Formula	Symmetry	Case	Theory	Remark	Result
two-atom system of uncharged F and Sn in free space	-	lowest electronic state obtained, classical binary collision, repulsive part of the potential only, energy in the centre-of-mass frame	scalar-relativistic ωB97M-V	not checked against measurements	diffusion cross section at 100 eV 3.24 Å²; diffusion cross section at 300 eV 1.92 Å²; diffusion cross section at 1000 eV 0.947 Å²; diffusion cross section at 3000 eV 0.439 Å²
CaPtGe	Pnma	r2SCAN-relaxed structure, b < a < c	DFT-PBEsol	-	ballistic-limit conductance per cross-sectional area, current crossing the (111) plane 0.458 ×10¹⁵ S/m²
Al(acac)* → Al* + acac* on the Rh(111) surface	-	acac: acetylacetonate	harmonic transition-state theory on RPBE//rev-vdW-DF2	-	log10(k1/s⁻¹), forward step, T = 200 °C -17.0; log10(k1/s⁻¹), forward step, T = 300 °C -12.1; log10(k1/s⁻¹), forward step, T = 400 °C -8.7; 300 °C reverse rate constant per site at unit coverages, log10(k/s⁻¹) 9.5
tetragonal (P42/nmc) ZrO2 with Ce on 12.5% of the cation sites	-	clamped to the polar phase's (001) plane at +2% biaxial strain, in its own lowest orientation, one quasi-random Zr28Ce4O64 cell	r2SCAN+rVV10	not checked against measurements; the tetragonal cell is distorted, and is tetragonal only on average	average high-frequency dielectric constant ε∞ 5.08